Simulation summary

SrAl$_{4}$O$_{7}$ (C2/c), Li$_{\mathrm{Sr}}$, growth conditions most conducive to defect formation / r2SCAN with HSE06 band edges (remark: further charges may be stable) / formation energy with the Fermi level at midgap 1.54 eV
Ni$_{2}$V$_{2}$O$_{7}$ (P2$_{1}$/c), neutral Vac$_{\mathrm{Ni}}$, Wyckoff position 4e at (0.3, 0.11, 0.18), Ni-rich limit / r2SCAN+U / E$_{f}$ 5.30 eV
enstatite (MgSiO$_{3}$), Al$_{\mathrm{Si}}$, Wyck. 8c, x/a = 0.2, y/b = 0.03, z/c = 0.84 / hybrid DFT (HSE06) / (0/−) charge transition level above the VBM 1.37 eV / (0/−) charge transition level below the CBM 5.39 eV
ScAg$_{2}$Al (Fm$\bar{3}$m), (1 0 0) slab, top layer ScAl, then 2 Ag / DFT (r2SCAN) / work function Φ 3.65 eV
GdVO$_{3}$ (Pnma), neutral Vac$_{\mathrm{O}}$, 8d (0.19, 0.55, 0.7), O-rich chemical potentials / r2SCAN+U / E$_{f}$ 6.34 eV
CaSc$_{2}$S$_{4}$ (Pnma), V$_{\mathrm{Ca}}$ / r2SCAN with HSE06 band edges (remark: further charges may be stable) / (2+/0) charge transition level above the VBM 0.06 eV / (2+/0) charge transition level below the CBM 2.21 eV / (0/2−) charge transition level above the VBM 0.43 eV / (0/2−) charge transition level below the CBM 1.84 eV
2H-CuScO2 (P63/mmc), Sc on Cu's site / r2SCAN with HSE06 band edges (remark: further charges may be stable) / (2+/+) charge transition level above the VBM 2.03 eV / (2+/+) charge transition level below the CBM 1.63 eV / (+/0) charge transition level above the VBM 2.49 eV / (+/0) charge transition level below the CBM 1.18 eV / (0/−) charge transition level above the VBM 2.74 eV / (0/−) charge transition level below the CBM 0.93 eV
Ba$_{4}$Ag$_{4}$Si$_{2}$Te$_{9}$ (Pbam), neutral V$_{\mathrm{Ba}}$, barium chemical potential at its upper limit / r2SCAN+rVV10 / E$_{f}$ 5.08 eV
CuAu-ordered Ga2AsP (P-4m2), O on P's site / hybrid DFT (HSE06) (remark: further charges may be stable) / (+/−) charge transition level above the VBM 1.09 eV / (+/−) charge transition level below the CBM 0.80 eV
BaSrMgSbP (Cmc2$_{1}$), (1 3 0) slab, top layer Sr, then Mg, from the bulk band edges / r2SCAN+rVV10 / IP 3.06 eV
HfSi$_{2}$O$_{6}$ (C2/c), (1 0 0) slab, top layer 2 O, then Si and O, from the bulk band edges / hybrid DFT (HSE06) / IP 9.65 eV
Sc$_{3}$WO$_{7}$ (C222$_{1}$), (0 0 1) slab, top layer a half layer of Sc$_{2}$O$_{3}$, then 2 O, from the bulk band edges / r2SCAN+U / CBM depth below vacuum 2.98 eV